| Crystal | Case | Method | Remark | Molecular adsorption energy (negative if bound) [eV] |
|---|---|---|---|---|
| bare TiN(100) | Mo(C6H6)2 adsorbed on a full inhibitor layer of acetic acid (bound by AcOH → C2H3O2* + ½ H2; 5.6 per nm²), 1.78 nm² cell | optB88-vdW//r2SCAN+rVV10 | not checked against measurements; a structure isn't fully relaxed | -0.68 |